loss of one Br atom from adsorbed MoBr4 to the Mo(110) surface, leaving MoBr3* and Br*, at a nitrogen precoverage of 8.0 atoms per nm², 1.12 nm² cell by rev-vdW-DF2 (remark: this method puts whole depositions too far uphill; the layer rearranges into a higher form than its reference, and a lower one may exist; an adsorbed state may be short-lived; it may split as it lands) -> reaction energy relative to isolated adsorbed species, without coadsorbate interactions -0.25 eV